Calculated properties

When Au5Pd2La5 (C2/m) is calculated with DFT-r2SCAN, the elastic constant (C44) is 23.0 GPa, the elastic constant (C55) is 18.9 GPa, the elastic constant (C66) is 20.2 GPa, the elastic constant (C15) is 10.4 GPa, the elastic constant (C25) is 2.3 GPa and the elastic constant (C35) is -2.8 GPa. We ran r2SCAN+U on Fe4O5 (Cmcm) and found that its elastic constant (C11) is 364 GPa, its elastic constant (C12) is 140 GPa, its elastic constant (C13) is 126 GPa, its elastic constant (C22) is 290 GPa, its elastic constant (C23) is 116 GPa and its elastic constant (C33) is 293 GPa. When C16H15CdClN2O2S (P-1) is calculated with r2SCAN+rVV10, the elastic constant (C11) is 26.4 GPa, the elastic constant (C12) is 13.1 GPa, the elastic constant (C13) is 9.3 GPa, the elastic constant (C22) is 17.5 GPa, the elastic constant (C23) is 8.3 GPa and the elastic constant (C33) is 27.4 GPa. We ran DFT-r2SCAN on CuCaO2 (P4/mmm) and found that its elastic constant (C11) is 330 GPa, its elastic constant (C12) is 164 GPa, its elastic constant (C13) is 33.5 GPa, its elastic constant (C33) is 200 GPa, its elastic constant (C44) is 40.1 GPa and its elastic constant (C66) is 139 GPa.